calcite CaCO3 (R-3c) was studied in r2SCAN, where its mean Bader charge (Ca) equals 1.67 e, its mean Bader charge (C) equals 2.37 e and its mean Bader charge (O) equals -1.35 e.

Within r2SCAN, orthorhombic Pd2Pt5In (Pbam) is found to have a states at Fermi level with spin-orbit coupling of 1.03 per eV per atom.

Within r2SCAN, tetragonal Zr2VPt9 (P4/mmm) is found to have a sizes of spin moments (with spin-orbit coupling, V) of 1.74 μB and a net spin moment (with spin-orbit coupling) of 1.64 μB per formula unit.

tetragonal La2ScRh3Ge4 (P-4m2) was studied in r2SCAN, where its width of hyperbolic range equals 0.00 eV and its mean interband ε2 from 800 to 2500 nm equals 32.

orthorhombic Ca3Ir (Pnma) was studied in r2SCAN, where its states at Fermi level with spin-orbit coupling equals 0.41 per eV per atom and its cohesive energy with spin-orbit coupling equals 3.46 eV/atom.

Within r²SCAN+rVV10 shifted to the HSE06 gap, monoclinic HgReO4Cl (C2/m) is found to have a refractive index at long wavelengths of 1.96, an electronic permittivity of 3.86, a refractive index at 589 nm of 2.02, a birefringence at long wavelengths of 0.140, a birefringence at 589 nm of 0.155 and a Abbe number of 26.

Within r2SCAN, tetragonal Y5Pt2Bi (I4/mcm) is found to have a states at the Fermi level per eV per atom of its element (Y 4d) of 0.97, a states at the Fermi level per eV per atom of its element (Pt 5d) of 0.14, a states at the Fermi level per eV per atom of its element (Bi 6s) of 0.017 and a states at the Fermi level per eV per atom of its element (Bi 6p) of 0.15.

Hf2BTe (R-3m) was studied in r2SCAN, where its mean interband ε2 from 800 to 2500 nm equals 8.2.